4H-SiC(000-1) slab whose top C atoms each carry one H, after adsorbing 2.0 HF per nm², 0.98 nm² surface cell
functional: r²SCAN+rVV10
remark: a rebuilt layer, which a real surface needn't reach; from a provisional projection; on the hexagonally stacked one of this polytype's two terraces
mean F-Si ICOHP for added F bonded to 1 Si: -8.32 eV
mean F-Si bond order (ICOBI) for added F bonded to 1 Si: 0.63

β-Si3N4(0001) with 6.0 OH and 6.0 NH per nm², after adsorbing 0.7 HF per nm², 1.50 nm² cell
functional: r²SCAN+rVV10
remark: from a provisional projection; the starting surface has a lower form
mean F-Si ICOHP for added F bonded to 1 Si: -8.75 eV
mean F-Si bond order (ICOBI) for added F bonded to 1 Si: 0.64